crystal, space group, system, functional, result
LaCoNi, "P-6m2, hexagonal", "Zn_Co, 1 in 8", r2SCAN, average DOS within approximately ±0.4 eV of the Fermi level 0.843 states/eV per atom; DOS spin polarization near EF -37.68 %; M_tot per cell 11.12 μB; largest atomic spin magnetic moment 1.797 μB
SrPdAgSi2, "I-4m2, tetragonal", -, HSE06, average DOS within approximately ±0.4 eV of the Fermi level 0.341 states/eV per atom
Ir2AuZn3, "Cmmm, orthorhombic", "neutral Au_Ir, 24-atom cell", PBEsol, average DOS within approximately ±0.4 eV of the Fermi level 0.277 states/eV per atom
LaNiSb, P63/mmc, "Si substituting for Sb, 1 in 8", HSE06, average DOS within approximately ±0.4 eV of the Fermi level 0.249 states/eV per atom
Ti5Nb2C6N, "P1, triclinic", -, r2SCAN, average DOS within approximately ±0.4 eV of the Fermi level 0.273 states/eV per atom
Cu14ZnGe, "Amm2, orthorhombic", -, PBEsol, average DOS within approximately ±0.4 eV of the Fermi level 0.310 states/eV per atom
SrCaPt8B2, "P6/mmm, hexagonal", "C_B, 16.7% C", PBEsol, average DOS within approximately ±0.4 eV of the Fermi level 0.484 states/eV per atom
Ba2MgGa4Al3, "C222, orthorhombic", "Pb_Ga (site 3 of 3), 1 in 12", r2SCAN, average DOS within approximately ±0.4 eV of the Fermi level 0.274 states/eV per atom